Within HSE06, BiBaBSe4 (C2/m) is found to have a theoretical band-gap energy of 1.9 eV.
BaPt2Al (R-3m) was studied in r2SCAN, where its bare conduction-electron plasma energy E_p equals 4.58 eV, its lowest principal unscreened plasma frequency equals 2.84 eV, its lowest plasmon energy equals 23.56 eV, its −ε′/ε″ (633 nm) equals 0.33, its solar absorptance of an opaque sample equals 42 % and its daylight transmittance of a 10 nm film equals 36 %.